freestanding (111)-oriented monoclinic Hf0.5Zr0.5O2 (P21/c) thin film with a thickness of 6 cation layers, Hf and Zr in alternate planes, bare, doped with 1 Si for Hf per 49 Å² cell, dopants in the outermost cation layer by r2SCAN on r2SCAN+rVV10 geometries (remark: the same calculation in r2SCAN+rVV10 missed its lab check; includes a lasting rearrangement of the host) => energy change on moving Si from the middle of the film to this site (negative if favorable) -1.817 eV per Si